LaRhGe₂ (Cmcm, no. 63), (010)-oriented surface, Ge termination above La by DFT-r2SCAN → surface energy 1.32 J/m²
FeB-type LaSi (Pnma), (210) surface, ending in Si over La by DFT-r2SCAN → surface energy 0.89 J/m²
stibnite Sb₂S₃ (Pnma, no. 62), (201)-oriented surface, S termination above 2 Sb by r2SCAN+rVV10 → surface energy 0.30 J/m²
SiO₂ (C2/m, no. 12), (010)-oriented surface, O termination above 2 Si by DFT-r2SCAN → surface energy 0.65 J/m² [experimental value: SiO2 (amorphous): mean surface energy 0.259 J/m² (296 K, surface in air, HF solution calorimetry)]
Ca₉Sn₃O₂ (P-3m1, no. 164), (01-12)-oriented surface, half a layer of Ca termination above Ca₃Sn₃O₂ by DFT-r2SCAN → surface energy 0.80 J/m²
TiNbIr₂ (P4/mmm, no. 123), (100)-oriented surface, half a layer of Ir termination above TiNb by DFT-r2SCAN → surface energy 2.65 J/m²
AgSn2TeS3 (R-3m), (0001) surface, ending in half a plane of Sn over Te by r2SCAN+rVV10 → surface energy 0.22 J/m²
Mg₄TiN₄ (P-1, no. 2), (-221)-oriented surface, MgN (out of Mg₄TiN₄) termination above Mg₃TiN₃ (out of Mg₄TiN₄) and Mg₄TiN₄ by DFT-r2SCAN → surface energy 2.08 J/m²
Te (R-3), (10-11) surface, ending in Te over Te, Te, Te and Te by r2SCAN+rVV10 → surface energy 0.23 J/m²
Zr₅N₂ (C2/c, no. 15), (001)-oriented surface, Zr termination above Zr and N by DFT-r2SCAN → surface energy 2.21 J/m²
β-CaB₄O₇, (100)-oriented surface, half a layer of CaO termination above B by DFT-r2SCAN → surface energy 1.43 J/m²
YScMg2Ag4 (R-3m), (01-18) surface, ending in YScMg2Ag4 over YScMg2Ag4 by DFT-r2SCAN → surface energy 1.07 J/m²